Computed values

Q: What does r2SCAN meta-GGA give for Cd2SrAs2 (space group P-3m1) (remark: without LO-TO splitting)?
A: The top optical phonon is 164 cm-1.

In experiments on unstrained GaS (β, P63/mmc), the highest zone-centre phonon is 359.9 cm⁻¹ (298 K, A1g mode, Raman).
Q: What does SevenNet-0+D3(BJ) (machine-learned potential) give for 2H-gallium(II) sulfide (uniaxial strain ε = +1% along [112̄0]) (remark: without LO-TO splitting)?
A: The top optical phonon is 330 cm-1.

Task: estimate the DFT (PBEsol) result for orthorhombic ScSbO₄ (space group Cmmm) (lattice parameters set to ScBiO₄ values) (remark: without LO-TO splitting).
Answer: top optical phonon 658 cm-1

Task: estimate the PET-MAD-S 1.6 (machine-learned potential) result for TiHfSb (space group I4/mmm) (remark: without LO-TO splitting).
Answer: top optical phonon 206 cm-1